Compound; System; Functional; γ_surf [J/m^2]
tetragonal cesium pertechnetate(001) surface; d_slab = 10.4 Å; LDA; 0.3